Calculated properties

Crystal & Symmetry & System & Theory & Remark & Result \\
\hline
ZrO₂ in the tetragonal P42/nmc structure with Al replacing 6.25% of the cations, charge-balanced by vacancies on 1.56% of the O sites & - & clamped to the polar phase's (001) plane at 0% biaxial strain, in its own lowest orientation, one quasi-random Zr30Al2O63 cell & PBEsol & the same calculation in r2SCAN+rVV10 missed its lab check & total energy relative to the ferroelectric orthorhombic (Pca2_1) film 1.9 meV per formula unit \\
first intermediate in the aqueous cleavage of the Si-Si bond of Si(SiH3)(OH)2-SiH3 (a cluster model of silicon) by HF2⁻ & - & 3 further explicit waters, etchant at 1 mol/L, associative path; at this point: adduct & B3LYP-D4/C-PCM & - & silicon–silicon separation along the bond to the leaving group 2.358 Å; Si–F bond distance (new bond) 1.810 Å; entering group–reaction centre–leaving group bond angle 92 degrees \\
monoclinic ZrO₂, space group P21/c, doped with strontium (6.25% of cation sites) and containing 3.12% compensating oxygen vacancies & - & clamped to the polar phase's (001) plane at -2% biaxial strain, in its own lowest orientation, one quasi-random Zr30Sr2O62 cell & LDA & not checked against measurements & ε_r^S (static, mean) 19.9; clamped out-of-plane static dielectric constant with the long axis normal to the film and the 2-fold axis in-plane 17.1; mean optical dielectric constant 5.19; smallest principal component of the clamped static dielectric tensor 17.0; intermediate principal value of the clamped static dielectric tensor 19.7; largest principal static dielectric constant at fixed strain 23.0 \\
zinc-blende InP & - & native P interstitial, charge 0, spin 1/2, about Cs symmetry, nucleus: P with 4 In at 2.55 to 2.58 Å, 3.4 Å from the atom with the most spin, mean of 2 alike & r2SCAN on HSE06 geometries & - & net unpaired spin inside the atomic Voronoi polyhedron 0.022 electrons \\
CoSi₂ & Fm3̄m, No. 225 & Nb interstitial defect & PBEsol + defect scattering theory & not checked against measurements & residual resistivity per atomic percent in the dilute limit 9.76 μΩ cm per at.% \\
(2×1)-reconstructed Si(100) surface with each dimer atom capped by one H & - & C atom (in C11H21O2; bonded to H and 2 C) of reacted 2,2,6,6-tetramethyl-3,5-heptanedione (enol) (turned into C11H21O2 (with H from the slab, on Si)), coverage 0.42 per nm² & PBEsol ΔSCF on r2SCAN+rVV10 geometries & its lab check passed, but had no case like this; other products may be lower & C 1s BE (vs. E_vac of the adsorbate-free surface, one-point calibration to experiment) 288.48 eV \\
gaseous TaOI & - & name: iodooxotantalum & B2GP-PLYP-D3(BJ)//ωB97X-D3(BJ) & not checked against measurements; a ground state's spin is unsure & first vertical ionization energy 7.70 eV; adiabatic IP 7.55 eV; adiabatic electron affinity E_ea 1.88 eV \\
clean Cu(100) single-crystal surface & - & ordered monolayer of the thiol C4H10S (R-SH → RS* + ½ H2, R = butyl) & r2SCAN+rVV10 on rev-vdW-DF2 geometries & not checked against measurements; without the metal adatoms that real thiolates bind; a small difference, which magnifies errors & reaction energy per additional molecule as coverage goes from 3.94 to 4.51 nm⁻² (negative if favourable) -1.8 eV; reaction energy per additional molecule as coverage goes from 4.51 to 5.26 nm⁻² (negative if favourable) -1.7 eV \\
W & Im3̄m, No. 229 & in tension along [110], other stresses relaxed & RPBE & not checked against measurements; in r2SCAN an instability sets in before the peak & ε_eng at peak tensile stress 27.5 % \\
metal-insulator-metal stack (amorphous HfO₂, TaN(001) electrodes, O excess of 4.8 atoms/nm²) & - & N atom (bonded to 2 Ta at 1.98 to 2.04 Å and 1 Hf at 2.08 Å; 1.2 Å from the defect's centre; 1.5 Å into the amorphous HfO2 from the electrode's outer plane) at an O vacancy (2.0 Å into the amorphous HfO2 from the electrode's outer plane) in a stack & r2SCAN ΔSCF & atoms' shifts narrowly missed their lab check; one small model of the interface; the stack has a lower, rebuilt form; includes a wider rearrangement of the stack; atoms move off their sites; a lower structure may be missing & XPS binding-energy shift of N 1s from the same atom's defect-free value -1.20 eV \\
isolated neutral Ag–Tl atom pair & - & lowest electronic state found, head-on collision, by centre-of-mass energy & scalar-relativistic r2SCAN & not checked against measurements; lacks spin-orbit coupling, which matters here & minimum internuclear distance at a collision energy of 1 eV 2.079 Å; minimum internuclear distance at a collision energy of 3 eV 1.972 Å; minimum internuclear distance at a collision energy of 10 eV 1.779 Å; minimum internuclear distance at a collision energy of 30 eV 1.552 Å; minimum internuclear distance at a collision energy of 100 eV 1.274 Å \\
elementary step cyclo[CH₂CH₂CH₂CH₂CH₂]* → cyclo[CH₂CH₂CH₂CH₂CH]* + H* on the Al/Ni-terminated NiAl(110) surface & - & - & optB88-vdW//rev-vdW-DF2 & not checked against measurements & ΔE_rxn (species adsorbed separately) 0.71 eV \\